compound; symmetry; system; functional; remark; result
NiKS2; C2/c, No. 15; -; DFT-PBEsol; -; electronic DOS in a window of about ±0.2 eV centered on the Fermi energy 0.646 states/eV per atom
C54 TiSi2; Fddd; (001) surface, 4.3 Å film; DFT (LDA); -; electronic DOS in a window of about ±0.2 eV centered on the Fermi energy 0.757 states/eV per atom
SnGe; C2/m, No. 12; (100) surface, 16.1 Å thick layer; DFT-PBEsol; -; electronic DOS in a window of about ±0.2 eV centered on the Fermi energy 0.460 states/eV per atom
TaTiSi2; Immm, No. 71; (100) surface, 3.6 Å thick layer; WC; doubtful; electronic DOS in a window of about ±0.2 eV centered on the Fermi energy 0.967 states/eV per atom
PbSn2Si; R3m, No. 160; (11-20) surface, 4.5 Å thick layer; PBE+SOC; doubtful; electronic DOS in a window of about ±0.2 eV centered on the Fermi energy 0.616 states/eV per atom
CoFe4; I4/mmm, No. 139; (001) surface, 21.4 Å thick layer; r2SCAN+rVV10; -; "electronic DOS in a window of about ±0.2 eV centered on the Fermi energy 0.607 states/eV per atom; spin polarisation near the Fermi level -57.70 %; maximum atom-resolved spin moment 3.128 μ_B"
hcp Cu; -; (10-11) surface, 3.9 Å thick layer; PBEsol+D3(BJ); -; electronic DOS in a window of about ±0.2 eV centered on the Fermi energy 0.357 states/eV per atom
orthorhombic NiSi; Pnma, No. 62; (001) surface, 5.5 Å thick layer; optB88-vdW; -; electronic DOS in a window of about ±0.2 eV centered on the Fermi energy 0.581 states/eV per atom
Ti2Ga; P63/mmc; -; vdW-DF-C09; -; electronic DOS in a window of about ±0.2 eV centered on the Fermi energy 1.178 states/eV per atom
ThCr2Si2-type Pd2BaAs2; -; (100) surface, 4.5 Å thick layer; DFT-PBE; -; electronic DOS in a window of about ±0.2 eV centered on the Fermi energy 0.528 states/eV per atom
PtIrSi2; Pmc2_1, No. 26; (010) surface, 6.1 Å thick layer; DFT (LDA); -; electronic DOS in a window of about ±0.2 eV centered on the Fermi energy 0.437 states/eV per atom
MnBi; P63/mmc; (11-20) surface, 8.4 Å film; WC; -; "electronic DOS in a window of about ±0.2 eV centered on the Fermi energy 0.526 states/eV per atom; spin polarisation near the Fermi level -15.99 %; maximum atom-resolved spin moment 3.918 μ_B"